Simulation summary

* interstitial H in amorphous InGaZnO4 (cooled at 270 K/ps), mean over sites: HISS + transition-state theory with r2SCAN prefactors (remark: a learned potential made the glass; not checked against measurements; only 14 of 32 sites gave a value; in r2SCAN it would probably ionise first at some sites; a larger cell would probably lower r2SCAN's barrier at some sites) log10 of the hop rate (s⁻¹) for the lowest-barrier jump of metal-bound H to form a hydroxyl, charge state -1, 100 °C -3.1, log10 of the hop rate (s⁻¹) for the lowest-barrier jump of metal-bound H to form a hydroxyl, charge state -1, 250 °C 1.6, log10 of the hop rate (s⁻¹) for the lowest-barrier jump of metal-bound H to form a hydroxyl, charge state -1, 400 °C 4.2
* O vacancy holding one H in amorphous In-Zn oxide (In:Zn = 1:3), mean over sites: r2SCAN + transition-state theory (remark: a learned potential made the glass; not checked against measurements; only 10 of 21 sites gave a value; in r2SCAN it would probably ionise first at some sites) log10 of the hop rate (s⁻¹) for the lowest-barrier H jump between metal atoms, charge state +1, 100 °C -3.8, log10 of the hop rate (s⁻¹) for the lowest-barrier H jump between metal atoms, charge state +1, 250 °C 1.2, log10 of the hop rate (s⁻¹) for the lowest-barrier H jump between metal atoms, charge state +1, 400 °C 4.0
* hydrogen interstitial defect in a-Ga-Zn-O, Ga/Zn = 2/1, mean over sites: HISS + transition-state theory with r2SCAN prefactors (remark: a learned potential made the glass; not checked against measurements; in r2SCAN it would probably ionise first at some sites) log10 of the hop rate (s⁻¹) for the lowest-barrier H jump between metal atoms, charge state -1, 100 °C 1.2, log10 of the hop rate (s⁻¹) for the lowest-barrier H jump between metal atoms, charge state -1, 250 °C 4.6, log10 of the hop rate (s⁻¹) for the lowest-barrier H jump between metal atoms, charge state -1, 400 °C 6.4
* interstitial H in a non-crystalline In-Ga-Zn mixed oxide (In:Ga:Zn = 2:1:2 by moles of metal), mean over sites: r2SCAN + transition-state theory (remark: a learned potential made the glass; not checked against measurements) log10(k/s⁻¹) for the lowest-barrier proton transfer between O atoms at 100 °C, q = +1 5.0, log10(k/s⁻¹) for the lowest-barrier proton transfer between O atoms at 250 °C, q = +1 7.4, log10(k/s⁻¹) for the lowest-barrier proton transfer between O atoms at 400 °C, q = +1 8.6
* oxygen vacancy in amorphous In–Zn–O (In:Zn = 2:1), mean over sites: DD-PBE0 + transition-state theory with r2SCAN prefactors (remark: a learned potential made the glass; not checked against measurements; only 7 of 32 sites gave a value; in r2SCAN it would probably ionise first at most sites; a larger cell would probably lower r2SCAN's barrier at most sites) lg(k/s⁻¹) of lowest-barrier vacancy hopping at 100 °C in charge state 0 -5.7, lg(k/s⁻¹) of lowest-barrier vacancy hopping at 250 °C in charge state 0 0.0, lg(k/s⁻¹) of lowest-barrier vacancy hopping at 400 °C in charge state 0 3.2
* hydrogen interstitial defect in a-In-Ga-O, In/Ga = 1/1, mean over sites: HSE06 + transition-state theory with r2SCAN prefactors (remark: a learned potential made the glass; not checked against measurements; only 9 of 32 sites gave a value; in r2SCAN it would probably ionise first at some sites; a larger cell would probably lower r2SCAN's barrier at some sites) log10 of the hop rate (s⁻¹) for the lowest-barrier jump of metal-bound H to form a hydroxyl, charge state -1, 100 °C -1.0, log10 of the hop rate (s⁻¹) for the lowest-barrier jump of metal-bound H to form a hydroxyl, charge state -1, 250 °C 3.1, log10 of the hop rate (s⁻¹) for the lowest-barrier jump of metal-bound H to form a hydroxyl, charge state -1, 400 °C 5.4
* an O vacancy holding one H in amorphous In-Ga-Zn oxide (In:Ga:Zn = 3:2:1), mean over sites: HISS + transition-state theory with r2SCAN prefactors (remark: a learned potential made the glass; not checked against measurements; in r2SCAN it would probably ionise first at some sites) log10 of the hop rate (s⁻¹) for the lowest-barrier H jump between metal atoms, charge state +1, 100 °C -9.1, log10 of the hop rate (s⁻¹) for the lowest-barrier H jump between metal atoms, charge state +1, 250 °C -2.7, log10 of the hop rate (s⁻¹) for the lowest-barrier H jump between metal atoms, charge state +1, 400 °C 0.3
* a-Ga2O3 with interstitial H, mean over sites: r2SCAN + transition-state theory (remark: a learned potential made the glass; not checked against measurements) log10(k/s⁻¹) for the lowest-barrier proton transfer between O atoms at 100 °C, q = +1 4.8, log10(k/s⁻¹) for the lowest-barrier proton transfer between O atoms at 250 °C, q = +1 7.2, log10(k/s⁻¹) for the lowest-barrier proton transfer between O atoms at 400 °C, q = +1 8.5
* oxygen vacancy in amorphous Ga–Zn–O (Ga:Zn = 1:1), mean over sites: DD-PBE0 + transition-state theory with r2SCAN prefactors (remark: a learned potential made the glass; not checked against measurements; in r2SCAN it would probably ionise first at most sites; a larger cell would probably lower r2SCAN's barrier at some sites) lg(k/s⁻¹) of lowest-barrier vacancy hopping at 100 °C in charge state 0 -11.7, lg(k/s⁻¹) of lowest-barrier vacancy hopping at 250 °C in charge state 0 -4.5, lg(k/s⁻¹) of lowest-barrier vacancy hopping at 400 °C in charge state 0 -0.4